Computed values

* Ti2Ta5Mo2Hg2B16 (R-3m, No. 166): r2SCAN magnetization M 0.00 μ_B/atom
* ZrTiGeSi3 (Pmma, No. 51): r2SCAN magnetization M 0.00 μ_B/atom
* OsSi23O48 (C2/m): r2SCAN0 (remark: the magnetic order is undecided) magnetization M 0.03 μ_B/atom
* Rb4Ta5W10N20 (Pmm2): r2SCAN+rVV10 magnetization M 0.00 μ_B/atom
* Sr2ZrTaO6 (P21/c): r2SCAN magnetization M 0.00 μ_B/atom
* ZrSn2O4 (P21/c): r2SCAN+rVV10 magnetization M 0.00 μ_B/atom
* Ti9S28 (P321, No. 150): r2SCAN+rVV10 magnetization M 0.00 μ_B/atom
* Ti6C4Sb3 (P-6m2, No. 187): r2SCAN magnetization M 0.00 μ_B/atom
* Ac2MgGeO6 (R-3, No. 148): HSE06 magnetization M 0.00 μ_B/atom
* Ti3TaAl2 (P-6m2, No. 187): r2SCAN magnetization M 0.00 μ_B/atom
* Sr6Ti2V3O16 (I4/mmm, No. 139): SCAN (remark: the magnetic order is undecided) magnetization M 0.11 μ_B/atom
* Ru3Zn (C2/m): r2SCAN magnetization M 0.00 μ_B/atom